First-principles data

monoclinic ZrO2 (space group P21/c), La on Zr's site next to Nb on Zr's site, charge +1, spin 1/2, about C1 symmetry, nucleus: Zr with 7 O at 2.03 to 2.26 Å, 2.26 Å from the atom with the most spin; DFT-HSE06 (remark: a lower, rearranged state exists; the isotropic part is numerically unsure by about 3 MHz; the isotropic part lacks core polarization); A(⁹¹Zr) principal value (smallest in magnitude) 4.49 MHz; intermediate-magnitude principal value of the ⁹¹Zr hyperfine tensor 4.59 MHz; ⁹¹Zr hyperfine interaction tensor eigenvalue of greatest magnitude 5.17 MHz